| formula | symmetry | theory | E_vac − E_F [eV] |
|---|---|---|---|
| (013) intermetallic Ba₂SrPd surface | Immm | DFT-r2SCAN | 2.3 |